First-principles data

| compound | system | theory | iron–silicon separation (3 closest Si atoms neighbouring Fe or its initial position) [Å] | Fe–Si stretching force constant for the 3 nearest Si atoms among the neighbors of Fe and of its initial site [eV/Å²] | iron–carbon separation (3 closest C atoms neighbouring Fe or its initial position) [Å] | Fe–C stretching force constant for the 3 nearest C atoms among the neighbors of Fe and of its initial site [eV/Å²] | distance r(Fe–Si) to the 4th nearest Si (counting atoms neighbouring Fe or its site before relaxation) [Å] | Fe–Si stretching force constant for the 4th nearest Si among the neighbors of Fe and of its initial site [eV/Å²] |
|---|---|---|---|---|---|---|---|---|
| beta-SiC | Fe-for-C substitution ($\mathrm{Fe_{C}}$), charge-neutral defect, Fe relaxed from the lattice site to an interstitial-like position next to a vacancy | r2SCAN | 2.06 | 15.0 | 2.23 | 3.1 | 2.82 | -3.7 |